Calculated properties

## monoclinic HfO2, Si substituting for Hf complexed with Sn substituting for Hf, in its lowest form at each charge
hybrid DFT (HSE06) results
remark: not checked against measurements
change in formation energy at a hydrostatic volume change of -1.5% (charge 0): 35 meV
change in formation energy at a hydrostatic volume change of +1.5% (charge 0): -47 meV
change in formation energy at -2% biaxial strain in the (001) plane (charge 0): -505 meV
change in formation energy at +2% biaxial strain in the (001) plane (charge 0): 225 meV
change in formation energy at -1% strain under uniaxial stress along [100] (charge 0): -49 meV
change in formation energy at +1% strain under uniaxial stress along [100] (charge 0): 49 meV

## 4H-SiC (P63mc), Al substituting for Si complexed with O at an interstitial site, in its lowest form at each charge
hybrid DFT (HSE06) results
remark: not checked against measurements
change in formation energy at a hydrostatic volume change of -1.5% (charge -1, Fermi level at the valence band top): 302 meV
change in formation energy at a hydrostatic volume change of +1.5% (charge -1, Fermi level at the valence band top): -296 meV
change in formation energy at -2% biaxial strain in the (001) plane (charge -1, Fermi level at the valence band top): 881 meV
change in formation energy at +2% biaxial strain in the (001) plane (charge -1, Fermi level at the valence band top): -1019 meV
change in formation energy at -1% strain under uniaxial stress along [100] in the most favourable orientation (charge -1, Fermi level at the valence band top): -22 meV
change in formation energy at +1% strain under uniaxial stress along [100] in the most favourable orientation (charge -1, Fermi level at the valence band top): -293 meV